| Formula | Space group | Theory | Crystal density [g/cm^3] | Energy above the convex hull of competing phases [meV/atom] |
|---|---|---|---|---|
| MoVKF6 | P42/mmc, no. 131 | r2SCAN+U | 3.53 | 28 |